## Rh(chd) adsorbed on Rh(211), chd: 1,3-cyclohexadiene
rev-vdW-DF2 results
shortest Rh(adsorbate)–Rh(surface) bond length: 2.55 Å
shortest C–Rh bond length between adsorbate and surface: 2.13 Å
r$_{max}$(Rh–C), adsorbate-internal bonds: 2.19 Å
d$_{max}$(C-C) within the adsorbate: 1.53 Å